First-principles data

BrDyF2(0001) surface in R-3m, #166 by r²SCAN+rVV10 → surface energy σ 0.1 J m-2
AlTaZn(023) surface in Cmcm, #63 by r2SCAN → surface energy σ 2.3 J m-2
BaO6Pb2Sr(011) surface in Pmn2_1, #31 by r2SCAN → surface energy σ 0.9 J m-2
CaCu2Si2 in I4/mmm, (103) surface by PBEsol → surface energy σ 1.3 J m-2
AlNb6Sn(211) surface in Pm-3, #200 by r2SCAN → surface energy σ 2.0 J m-2
Y2ScS3 in P-3m1, (10-12) surface by r²SCAN+rVV10 → surface energy σ 0.8 J m-2
Hf3Lu4O12(01-1) surface in P-1, #2 by r2SCAN → surface energy σ 1.2 J m-2
Ag2MoO4 (silver orthomolybdate) in Fd-3m, #227, (311) facet by r²SCAN+rVV10 (remark: may be polar) → surface energy σ 0.7 J m-2